First-principles data

Within DFT-LDA, a neutral aluminum-site vacancy (V_Al) in wurtzite aluminium nitride (36 atoms/cell) is found to have a total magnetic moment per cell of 3 μ_B and a largest local spin magnetic moment μ_spin of 0.669 μ_B.

N substituting for O in stishovite (SiO2) (P42/mnm) (25% N) was studied in mBJ, where its total magnetic moment per cell equals 1 μ_B and its largest local spin magnetic moment μ_spin equals 0.644 μ_B.